Calculated properties

formula	space group	theory	remark	result
BaFe(SO4)2	P-1	Boltzmann equation in r²SCAN+U	without scattering by spins	r2SCAN+U anisotropy ratio (max/min) of the lattice thermal conductivity at 300 K 1.24; r2SCAN+U phonon thermal conductivity at 300 K in the direction of poorest heat conduction 1.45 W/(m K); Tr(κph)/3 at 300 K from the phonon Boltzmann equation at the r2SCAN+U level 1.65 W/(m K)
YZr2Sn	Cmcm	r²SCAN	-	spectral bandwidth of optical hyperbolicity 0.00 eV; chroma C* 5; CIE 1976 lightness (L*) 77.5; CIE a* -3; b* value 4; lowest plasma energy Ep over electric-field directions 0.98 eV
Y4RuIn3	Im-3m	r²SCAN	-	density ρ 6.75 g/cm3; ΔE vs. competing phases 90 meV/atom; DOS(EF) 0.77 per eV per atom
Sc3AgO(1 1 0) surface	I4/mcm	r²SCAN+rVV10	-	surface energy 1.67 J/m^2
Mg6FeO8	Fm-3m	r²SCAN+U	-	bulk elastic modulus 153 GPa
La5Se4I	R-3m	r²SCAN	-	calculated electronic band gap 0.00 eV
eta-Mo3Mn3C	-	r²SCAN	-	site magnetic moment (max.) 3.10 μ_B; net magnetization 0.37 T; abs(P(EF)) 14 %
GaPbBi	I4mm	r²SCAN+rVV10	-	E_f 0.13 eV atom⁻¹
Li3Mg8Ag(4 0 -1) surface	C2/m	r²SCAN	-	work function φ 3.79 eV
TaNiAs	Pnma	r²SCAN	-	ratio of the second-largest to the largest principal plasma energy 0.94; solar-weighted absorptance of a planar surface 46 %; luminous transmittance in daylight (10 nm film) 25 %; LSPR quality factor −ε′/ε″ (λ = 633 nm) 0.00; reflectivity at 633 nm 49 %; reflectivity difference ΔR between polarisations at λ = 633 nm 5 points
LuMgPb	I4/mmm	linear response in r²SCAN	-	EPC constant λ 0.189
Hf2NbTc3	P4/mmm	r²SCAN	-	spectral bandwidth of optical hyperbolicity 0.00 eV; chroma C* 6; CIE 1976 lightness (L*) 75; CIE a* 0.00; b* value -6; lowest plasma energy Ep over electric-field directions 5.92 eV